- Bi4As4O11S in P1: DFT (r2SCAN) r2SCAN high-frequency relative permittivity 5.37